| Compound | System | Method | Remark | Total spin magnetization in charge state -2 [Bohr magnetons] | Closest-neighbor bond length of the H atom, to C, charge state -2 [Å] | Q(H) from IAO analysis, charge state -2 [e] | Hirshfeld spin moment of the C atom carrying the most spin, charge state -2 [Bohr magnetons] |
|---|---|---|---|---|---|---|---|
| Si vacancy with added H near the interface of nitrided SiO2 on 4H-SiC(11-20) | interface 1, 2.2 Å inside the 4H-SiC | HSE06 hybrid DFT | one site in one model | 1 | 1.098 | 0.24 | 0.55 |